First-principles data

With r2SCAN+rVV10, we obtain for a single Co adatom on Mo(110) with In in a quarter of its top layer (remark: the added element's arrangement is assumed) a nearest-neighbor Mo distance at the saddle point of the minimum-barrier hop of 2.32 Å, a transition-state height above the clean surface's topmost atom, for the lowest-barrier hop of 1.52 Å, a q_Bader(TS), lowest-barrier hop of 0.00 e and an abs(μ_spin) on the adatom (Hirshfeld, easiest-hop saddle) of 2.10 μ_B.